formula  case  method  remark  absorption cross-section at the only O K-edge peak [Mb]
reduced-density amorphous InGaZnO₄ (ρ = 5.24 g cm⁻³)  mean spectrum of 8 random O atoms, quenched structure 4, no defects, broadening of 1 eV, energy axis shifted so the ZnO peak matches experiment  r²SCAN with half a core hole  not checked against measurements; a learned potential made the glass  1.05